[r2SCAN+rVV10] ferroelectric o-phase (Pca21) ZrO2 (111) layer between two grounded Ru (0001) contacts, 6 cation planes thick, hcp Ru strained to fit the film, abrupt single-domain model, polarization counted from cubic fluorite, polarized from bottom to top, with one O vacancy just under cation plane 3 from the bottom (by its place in the cubic fluorite), on a site that is threefold in the bulk, one per 46 Å², neutral cell, planes counted from the interface that the polarization points away from (remark: not checked against measurements): polar cation–anion offset (out of plane, cation plane no. 1) = 0.00 angstrom, polar cation–anion offset (out of plane, cation plane no. 2) = 0.03 angstrom, polar cation–anion offset (out of plane, cation plane no. 3) = 0.24 angstrom, polar cation–anion offset (out of plane, cation plane no. 4) = 0.25 angstrom, polar cation–anion offset (out of plane, cation plane no. 5) = 0.26 angstrom, polar cation–anion offset (out of plane, cation plane no. 6) = 0.32 angstrom
[r2SCAN+rVV10] a shorted capacitor of tetragonal (P4mm) PbZr0.5Ti0.5O3 (001) between Rh-ended RhAl(001) electrodes, 17 cation planes thick, ending in (Zr,Ti)O2, ordered alloy, CsCl-type RhAl strained to fit the film, abrupt single-domain model, planes counted from the interface that the polarization points away from (remark: not checked against measurements; the electrode is strained by up to 5.2%): polar cation–anion offset (out of plane, cation plane no. 1) = 0.30 angstrom, polar cation–anion offset (out of plane, cation plane no. 2) = 0.37 angstrom, polar cation–anion offset (out of plane, cation plane no. 3) = 0.31 angstrom, polar cation–anion offset (out of plane, cation plane no. 4) = 0.41 angstrom, polar cation–anion offset (out of plane, cation plane no. 5) = 0.31 angstrom, polar cation–anion offset (out of plane, cation plane no. 6) = 0.41 angstrom
[r2SCAN+rVV10] shorted SrNbO3(001)/KNbO3(001)/SrNbO3(001) MFM stack (tetragonal P4mm ferroelectric, SrO electrode termination), 17 cation planes thick, ending in NbO2, cubic perovskite SrNbO3 strained to fit the film, started as one domain, polarity named as it started, planes counted from the interface that the polarization points away from (remark: not checked against measurements; the film split into two opposed domains, so its polarization and field are only means): polar cation–anion offset (out of plane, cation plane no. 1) = 0.26 angstrom, polar cation–anion offset (out of plane, cation plane no. 2) = 0.21 angstrom, polar cation–anion offset (out of plane, cation plane no. 3) = 0.20 angstrom, polar cation–anion offset (out of plane, cation plane no. 4) = 0.11 angstrom, polar cation–anion offset (out of plane, cation plane no. 5) = 0.16 angstrom, polar cation–anion offset (out of plane, cation plane no. 6) = 0.09 angstrom
[r2SCAN+rVV10] wurtzite AlN(0001) capacitor with short-circuited Pt(111) electrodes, 8 cation planes thick, fcc Pt strained to fit the film, abrupt single-domain model, with 1 N removed and 1 O added for each outermost cation at its top interface, polarized toward the top interface, planes counted from the interface that the polarization points away from (remark: not checked against measurements; an electrode reconstructed): polar cation–anion offset (out of plane, cation plane no. 1) = 0.47 angstrom, polar cation–anion offset (out of plane, cation plane no. 2) = 0.54 angstrom, polar cation–anion offset (out of plane, cation plane no. 3) = 0.54 angstrom, polar cation–anion offset (out of plane, cation plane no. 4) = 0.55 angstrom, polar cation–anion offset (out of plane, cation plane no. 5) = 0.55 angstrom, polar cation–anion offset (out of plane, cation plane no. 6) = 0.54 angstrom
[r2SCAN+rVV10] Au(111)/Al0.67Sc0.33N(0001)/Pt(111) capacitor, listed top to bottom, with wurtzite Al0.67Sc0.33N, short-circuited, 8 cation planes thick, ordered alloy with zigzag chains of the rarer cation, fcc Pt and fcc Au strained to fit the film, abrupt single-domain model, polarized away from the top interface, planes counted from the interface that the polarization points away from (remark: not checked against measurements): polar cation–anion offset (out of plane, cation plane no. 1) = 0.43 angstrom, polar cation–anion offset (out of plane, cation plane no. 2) = 0.49 angstrom, polar cation–anion offset (out of plane, cation plane no. 3) = 0.50 angstrom, polar cation–anion offset (out of plane, cation plane no. 4) = 0.50 angstrom, polar cation–anion offset (out of plane, cation plane no. 5) = 0.49 angstrom, polar cation–anion offset (out of plane, cation plane no. 6) = 0.49 angstrom